Formula  Space group  Case  Method  Remark  Result  experiment
LiAgF2  P4/mmm  -  HSE06@PBE  -  calculated band gap 2.1 eV  -
spinel ZnCr2S4  Fd-3m  -  LDA  -  largest spin moment on one atom 2.640 μB  -
TaWC2  Pmm2  -  revTPSS  -  formation energy -0.3 eV/atom  -
indium gallium arsenide (InGa3As4)  Cm  +0.8% (100) biaxial strain  PBE+D3(BJ)  -  energy relative to the unstrained cell 1.372 meV/atom; mean in-plane stress, positive in tension 1.104 GPa  -
MnTe2  Pa-3  -  PET-OMat-S (machine-learned potential)  doubtful: it includes the strain energy of another functional's geometry  formation energy -0.2 eV/atom  formation enthalpy = -123.4 kJ/mol (cubic, 298 K)
Ti2N2O  Cmc2_1  -  r2SCAN  -  formation energy -2.1 eV/atom  -
SiGe9  Imm2  -  GFN1-xTB (tight binding)  -  bulk modulus 69 GPa  -
InSbSe3  -  freestanding sheet  PBEsol  without LO-TO splitting  highest zone-center phonon frequency 208 cm-1  -
MoReS2Se2  P3m1  -  rSCAN  -  density of states within about 0.2 eV of the Fermi level 0.480 states/eV per atom  -
cadmium zinc oxide (CdZnO2)  P3m1  -0.75% (0001) biaxial strain  PBEsol  -  energy relative to the unstrained cell 0.776 meV/atom; mean in-plane stress, positive in tension -1.052 GPa  -
barium manganese nickel oxide (Ba3MnNiO6)  C2/c  -  PBE+U  -  formation energy -2.4 eV/atom  -
magnesium cadmium aluminum oxide (MgCdAl4O8)  F-43m  -  MACE-MPA-0 (machine-learned potential)  -  shear modulus (Hill average) 74.36 GPa; Young's modulus (Hill average) 195.4 GPa; elastic constant C11 228.7 GPa; elastic constant C12 148.4 GPa; elastic constant C44 112.2 GPa; Poisson's ratio (Hill average) 0.314  -
chalcopyrite magnesium silicon diphosphide  -  -1.5% (001) biaxial strain  PBE  -  strain normal to the (001) plane 2.168 %  -
indium gallium nitride (InGaN2)  Cm  uniaxial strain ∥ [100]: -1.6%  GFN1-xTB (tight binding)  -  volume 15 Å³/atom  -
half-Heusler NiVAs  -  -  PBEsol  -  formation energy -0.2 eV/atom  -
Nb3S4  P63/m  -  PBE  doubtful  density of states within about 0.4 eV of the Fermi level 0.384 states/eV per atom  -